Computed values

We ran r2SCAN+rVV10 on a freestanding Hf0.5Zr0.5O2 membrane with (010) faces and 6 cation layers, derived from the polar oIII polymorph (Pca2_1) (polarization along c, alternating Hf and Zr planes, 1 O per 27 Å² cell on each surface replaced by 2 F each) (remark: not checked against measurements) and found that its surface energy (mean of both faces, relative to the crystal and free HF and H2O at 0 K) is 0.55 J m-2, its excess energy over the bulk monoclinic (P21/c) polymorph and free HF and H2O molecules at 0 K is 191.1 meV per cation, its energy of the uncleaved crystal above the bulk monoclinic phase (space group P21/c) is 38.7 meV per cation, its formation energy of the F-substituted slab from the clean slab and HF with loss of H2O, per O replaced by 2 F (negative if favourable) is -2.735 eV, its vacuum-level difference ΔE_vac between the two sides (absolute value) is 0.01 eV and its Δ(E_vac − E_VBM) relative to the bare film (bulk VBM, mean of the two faces) is 1.19 eV. When a freestanding (111)-oriented nonpolar Pbcn HfO2 thin film with a thickness of 5 cation layers (clean slab, indexed to a 4.9 × 5.7 × 5.2 Å bulk cell) is calculated with r2SCAN on r2SCAN+rVV10 geometries (remark: not checked against measurements), the surface energy (mean of both faces) is 1.49 J m-2, the total energy relative to the bulk m-phase (P21/c) is 539.5 meV per cation, the energy of the uncleaved crystal above the bulk monoclinic phase (space group P21/c) is 92.7 meV per cation and the vacuum-level difference ΔE_vac between the two sides (absolute value) is 0.00 eV. We ran RPBE//rev-vdW-DF2 on the titanium trialuminide(211) surface (space group #139) (outer planes as cut: Al/Al/Al/Ti at depths of 0.0/0.4/0.8/1.3 Å, axes: 3.8 × 3.8 × 8.6 Å) (remark: not checked against measurements) and found that its surface energy (at mid-range chemical potentials) is 1.48 J m-2. We ran r2SCAN+rVV10//rev-vdW-DF2 on the diplatinum silicide(100) surface (space group #139) (axes: 4.0 × 4.0 × 6.0 Å) (remark: not checked against measurements) and found that its surface energy is 2.04 J m-2. When a vacuum-separated ZrO2 (010) slab containing 6 cation layers and constructed from the monoclinic structure (space group P21/c) (1 H2O adsorbed on each surface per 27 Å² cell) is calculated with r2SCAN+rVV10 (remark: this method missed its lab check), the surface energy (mean of both faces, relative to the crystal and free H2O at 0 K) is 0.76 J m-2 and the binding energy per adsorbed H2O relative to the pristine film (negative for favorable binding) is -1.415 eV. We ran LDA on rescaled PBEsol geometries on the (5 4 -1) surface plane of tantalum (space group #229) (off-cut from (110), not reconstructed) (remark: not checked against measurements) and found that its surface energy is 2.84 J m-2. When the zirconium disilicide(011) surface (space group #63) (outer planes as cut: Si/Si/Zr/Si2 at depths of 0.0/0.4/0.6/1.1 Å, axes: 3.7 × 14.8 × 3.7 Å) is calculated with r2SCAN+rVV10//rev-vdW-DF2 (remark: not checked against measurements; the surface reconstructs far from this termination), the surface energy (at mid-range chemical potentials) is 1.88 J m-2. We ran LDA on rescaled PBEsol geometries on the (221) surface of Ir (space group Fm-3m) (unreconstructed, vicinal to (111)) (remark: not checked against measurements) and found that its surface energy is 3.20 J m-2. When the niobium disilicide(10-10) surface (space group #181) (outer planes as cut: Si/Nb2/Si/Si2 at depths of 0.0/0.8/1.5/2.2 Å) is calculated with optB88-vdW//rev-vdW-DF2 (remark: not checked against measurements), the surface energy (at mid-range chemical potentials) is 2.51 J m-2. We ran rev-vdW-DF2 on the (110) surface of NiSi (space group Pnma) (outer planes as cut: Si/Si/Ni2/Si at depths of 0.0/0.4/0.9/1.4 Å, axes: 5.2 × 3.4 × 5.6 Å) (remark: not checked against measurements) and found that its surface energy (at mid-range chemical potentials) is 1.84 J m-2, its surface energy (Si-poor limit) is 1.93 J m-2 and its surface energy (Si-rich limit) is 1.76 J m-2. We ran r2SCAN+rVV10 on rescaled PBEsol geometries on the rhodium metal(553) surface (space group #225) (off-cut from (111), not reconstructed) (remark: not checked against measurements; run without spin, though a magnetic state lies lower) and found that its surface energy is 2.85 J m-2. We ran one-shot HSE06 on r2SCAN+rVV10 orbitals and geometries on an unsupported orthorhombic GeO2(001) film (α-PbO2 type, Pbcn, 4 cation layers) (clean slab, indexed to a 4.3 × 5.3 × 4.8 Å bulk cell) (remark: not checked against measurements; it may have no barrier to the lower form; only metastable) and found that its surface energy (mean of both faces) is 1.52 J m-2 and its formation energy from the bulk rutile polymorph (P42/mnm) is 657.9 meV per cation. When a free-standing (110) film of 6 cation layers cut from rutile (P42/mnm) TiO2 (2×1 cell, bare) is calculated with LDA on r2SCAN+rVV10 geometries (remark: not checked against measurements), the surface energy (mean of both faces) is 0.81 J m-2 and the vacuum-level difference ΔE_vac between the two sides (absolute value) is 0.00 eV. When a free-standing (01-12) film of 8 cation layers cut from α (corundum, R-3c) Al2O3 (indexed on a 4.8 × 4.8 × 13.0 Å cell, with 3 H2O taken up on each face per 24 Å² cell) is calculated with one-shot HSE06 on r2SCAN+rVV10 orbitals and geometries (remark: the same calculation in r2SCAN+rVV10 missed its lab check), the surface energy (mean of both faces, relative to the crystal and free H2O at 0 K) is -0.41 J m-2 and the binding energy per adsorbed H2O relative to the pristine film (negative for favorable binding) is -1.121 eV. When the Al5W(10-11) surface (space group #182) (outer planes as cut: Al/Al/Al/Al at depths of 0.0/0.3/0.6/0.9 Å, number 1 by rising energy of 2 such terminations, which differ deeper down) is calculated with optB88-vdW//rev-vdW-DF2 (remark: not checked against measurements), the surface energy (at mid-range chemical potentials) is 1.41 J m-2. We ran RPBE on rescaled PBEsol geometries on the (9 -1 1) surface of TiN (space group Fm-3m) (unreconstructed, vicinal to (100), second lowest-energy edge termination in PBEsol at midway chemical potentials, whose least coordinated atom is Ti with 3 neighbours, with 0.5 fewer N atoms per period than the crystal and its terraces would have) (remark: not checked against measurements) and found that its surface energy (chemical potentials midway between the pure elements' limits) is 1.48 J m-2. We ran r2SCAN on r2SCAN+rVV10 geometries on a free-standing SnO2(101) thin film (rutile, P42/mnm, 6 cation layers) (1 substitutional (NH)_O per 27 Å² of each surface) (remark: not checked against measurements) and found that its surface energy (mean of both faces, relative to the crystal and free NH3 and H2O at 0 K) is 2.00 J m-2, its energy relative to the bulk rutile (P42/mnm) phase and free NH3 and H2O at 0 K is 566.4 meV per cation and its substitution energy relative to the clean slab, per O replaced by NH, with NH3 as reactant and H2O as by-product (negative if exothermic) is 0.475 eV. When c-CeO2(110) (fluorite, Fm-3m, free-standing slab, 8 cation layers) (4 H2O adsorbed on each surface per 42 Å² cell) is calculated with PBEsol on r2SCAN+rVV10 geometries (remark: the same calculation in r2SCAN+rVV10 missed its lab check), the surface energy (mean of both faces, relative to the crystal and free H2O at 0 K) is -0.24 J m-2 and the binding energy per adsorbed H2O relative to the pristine film (negative for favorable binding) is -0.906 eV. When a free-standing (100) film of 6 cation layers cut from body-centred tetragonal (P42/mnm) GaN (clean slab, indexed to a 5.5 × 5.5 × 3.2 Å bulk cell) is calculated with PBEsol on r2SCAN+rVV10 geometries (remark: not checked against measurements), the surface energy (mean of both faces) is 1.21 J m-2, the energy relative to bulk wurtzite (P63mc) is 333.7 meV per cation, the energy of the crystal that it was cut from relative to the bulk wurtzite (P63mc) phase is 114.1 meV per cation and the vacuum-level difference ΔE_vac between the two sides (absolute value) is 0.00 eV. We ran optB88-vdW//rev-vdW-DF2 on the vanadium disilicide(10-13) surface (space group #180) (outer planes as cut: V2/Si/Si2/V at depths of 0.0/0.3/0.6/0.9 Å) (remark: not checked against measurements) and found that its surface energy (at mid-range chemical potentials) is 2.66 J m-2.